Simulation summary

layered hexagonal AlN alloyed with Lu (33.3% of the cation sublattice), flat layers imposed (film constrained in plane to the (0001) net of the wurtzite phase, equibiaxial strain 0%, alloy modeled by one Al32Lu16N48 SQS) was studied in r2SCAN (remark: not checked against measurements), where its energy referenced to the wurtzite film equals 324.4 meV per formula unit.
Within r2SCAN+rVV10, layered hexagonal Al0.75Sc0.25N alloyed with Ga (8.33% of the cation sublattice), flat layers imposed (film constrained in plane to the (0001) net of the wurtzite phase, equibiaxial strain +1%, alloy modeled by one Al32Sc12Ga4N48 SQS) (remark: not checked against measurements) is found to have an energy referenced to the wurtzite film of 240.8 meV per formula unit.
layered hexagonal AlN alloyed with La (16.7% of the cation sublattice), flat layers imposed (film constrained in plane to the (0001) net of the wurtzite phase, equibiaxial strain -2%, alloy modeled by one Al40La8N48 SQS) was studied in HSE06 on r2SCAN+rVV10 geometries (remark: not checked against measurements), where its energy referenced to the wurtzite film equals 474.8 meV per formula unit.
calcium and silicon co-doped AlN, hexagonal BN-like polymorph with planarity enforced, 8.33% and 8.33% of cation sites respectively (film constrained in plane to the (0001) net of the wurtzite phase, equibiaxial strain +1%, alloy modeled by one Al40Ca4Si4N48 SQS) was studied in PBEsol (remark: not checked against measurements), where its energy referenced to the wurtzite film equals 345.7 meV per formula unit.
Within r2SCAN, layered hexagonal Al0.75Sc0.25N alloyed with Y (8.33% of the cation sublattice), flat layers imposed (film constrained in plane to the (0001) net of the wurtzite phase, equibiaxial strain -2%, alloy modeled by one Al32Sc12Y4N48 SQS) (remark: not checked against measurements) is found to have an energy referenced to the wurtzite film of 425.2 meV per formula unit.
Within HSE06 on r2SCAN+rVV10 geometries, hexagonal layered AlN with the atomic layers fixed flat (lattice-matched in plane to wurtzite (0001), biaxially strained by -2%) (remark: not checked against measurements) is found to have an energy referenced to the wurtzite film of 603.5 meV per formula unit.
Within RPA@r2SCAN on r2SCAN+rVV10 geometries, hexagonal layered ZnO with the atomic layers fixed flat (lattice-matched in plane to wurtzite (0001), biaxially strained by +2%) (remark: not checked against measurements) is found to have an energy referenced to the wurtzite film of 172.6 meV per formula unit.
Within LDA, layered hexagonal GaN alloyed with La (8.33% of the cation sublattice), flat layers imposed (film constrained in plane to the (0001) net of the wurtzite phase, equibiaxial strain -1%, alloy modeled by one Ga44La4N48 SQS) (remark: not checked against measurements) is found to have an energy referenced to the wurtzite film of 535.8 meV per formula unit.